* rhombohedral Al$_{2}$PAs (space group R3m), (11$\bar{2}$0) facet, d$_{slab}$ = 7.9 Å: HSE06@PBE E$_{vac}$ − E$_{CBM}$ 3.95 eV
* rhombohedral MgSbSe$_{3}$ (space group R$\bar{3}$), two-dimensional (2D) nanosheet, 3 monolayers: PBE+D3(BJ) E$_{vac}$ − E$_{CBM}$ 4.95 eV
* SiGe (space group I-4m2), (100) surface, 5.9 Å film, hydrogen-capped: PW91 E$_{vac}$ − E$_{CBM}$ 3.22 eV
* stishovite (silicon dioxide) (space group P4$_{2}$/mnm), (001) facet, d$_{slab}$ = 8.0 Å: PBE E$_{vac}$ − E$_{CBM}$ 4.06 eV [experiment: SiO2 (amorphous): electron affinity = 0.9 eV (300 K, approximate)]
* monoclinic GeSi$_{3}$ (space group P2/m), (001) facet, H-terminated 13.5 Å slab: PBE E$_{vac}$ − E$_{CBM}$ 3.75 eV
* orthorhombic boron nitride (BN) (space group Fmm2), two-dimensional (2D) nanosheet, 2 monolayers: HSE06@PBE E$_{vac}$ − E$_{CBM}$ 1.11 eV [experiment: BN (cubic, F-43m): electron affinity = -0.3 eV]
* rhombohedral zinc silicon nitride (ZnSiN$_{2}$) (space group R3m), (11$\bar{2}$0) facet, d$_{slab}$ = 7.7 Å: LDA E$_{vac}$ − E$_{CBM}$ 4.42 eV
* trigonal Ge$_{2}$SiC (space group P3m1), (11$\bar{2}$0) facet, d$_{slab}$ = 3.5 Å: r²SCAN+rVV10 E$_{vac}$ − E$_{CBM}$ 4.40 eV
* AlBN$_{2}$, (11$\bar{2}$0) slab, thickness ≈ 7 Å, indices referred to the ordered cell: PBEsol E$_{vac}$ − E$_{CBM}$ 2.54 eV
* tetragonal BaO2 (space group I4/mmm), (110) surface, 8.0 Å film: PBEsol (remark: doubtful: the cell, or its vacuum, may be too small for this result) E$_{vac}$ − E$_{CBM}$ 0.81 eV
* monoclinic Zr$_{2}$Hf$_{3}$S$_{10}$ (space group C2/m), two-dimensional (2D) nanosheet, 1-layer slab: PBE+D3(BJ) E$_{vac}$ − E$_{CBM}$ 5.22 eV
* wurtzite ZnS (space group P63mc), (10-10) surface, 9.8 Å film: r2SCAN E$_{vac}$ − E$_{CBM}$ 3.38 eV [experiment: ZnS (cubic, F-43m): electron affinity = 3.9 eV (298 K)]